## α-cristobalite SiO2(101) with 4.9 single silanols per nm², F atom (bonded to B; F-B 1.34 Å) of intact adsorbed BF3, coverage 0.61 per nm²
PBEsol ΔSCF on r²SCAN+rVV10 geometries results
remark: not checked against measurements
F 1s core-electron binding energy shift (ΔCEBE) relative to F bound to B in an isolated BF3 molecule: -2.62 eV

## hydroxylated α-Al2O3(0001) termination with 15.3 μ-OH/nm², F atom (bonded to Sn; one of 2 alike) of intact adsorbed SnF4, adsorbed at a surface density of 0.73 × 10¹⁴ per cm²
HSE06 ΔSCF on r²SCAN+rVV10 geometries results
remark: not checked against measurements; at best metastable, as a reacted form is lower; a bond of the surface opens
F 1s core-electron binding energy shift (ΔCEBE) relative to F bound to Sn in an isolated SnF4 molecule: -4.80 eV

## clean (-111)-oriented monoclinic HfO2 surface, F atom (bonded to 3 Hf of the surface) of reacted F2 (split into 2 × F (on Hf)), adsorbed at a surface density of 0.76 × 10¹⁴ per cm²
r²SCAN ΔSCF on r²SCAN+rVV10 geometries results
remark: not checked against measurements; other products may be lower
F 1s core-level shift (CLS) from F bonded to F in the free F2 molecule: -7.45 eV
F 1s core-level shift in the initial-state approximation (referenced to F bonded to F in gas-phase F2): -4.33 eV
F 1s binding-energy shift due to final-state effects (relative to F bonded to F in F2 gas): -3.12 eV

## elemental silicon (Si), Te_Si-F_i pair, charge +1, atom: F with 1 Si at 1.71 Å, part of the defect
r²SCAN ΔSCF results
remark: such values missed their lab check, which had only other elements; one k-point can split like atoms by about 0.3 eV
F 1s XPS chemical shift vs. interstitial F (q = +1): -2.82 eV
initial-state F 1s binding-energy shift with respect to the F interstitial with charge +1: -2.42 eV
core-hole screening contribution to the F 1s binding-energy shift with respect to the fluorine interstitial with charge +1: -0.40 eV

## adsorbate-free Ru (0001) facet, F atom (bonded to 3 Ru of the surface; one of 3 alike) of reacted SF6 (split into F3S (on Ru) and 3 × F (on Ru)), adsorbed at a surface density of 0.99 × 10¹⁴ per cm²
PBEsol ΔSCF on r²SCAN+rVV10 geometries results
remark: not checked against measurements; other products may be lower
chemical shift of the fluorine 1s binding energy relative to fluorine bonded to sulfur in SF6 vapour, corrected by adding the work function of the adsorbate-free surface: -6.34 eV

## a-InGaZnO4 (6.9 OH/nm²), F atom (in ClF; bonded to Cl; accepting an H bond from O) of reacted ClF3 (split into ClF2O (with O from the slab, on In) and F (on In)), adsorbed at a surface density of 0.86 × 10¹⁴ per cm²
HSE06 ΔSCF on r²SCAN+rVV10 geometries results
remark: not checked against measurements; one small patch, and a learned potential made the glass; the surface is metastable, as it has a lower form; other products may be lower; less sure, as electrons probably drifted into a level that the hole pulls down
F 1s binding energy minus the mean 1s binding energy of the inequivalent F atoms bonded to Cl in gaseous ClF3: -3.78 eV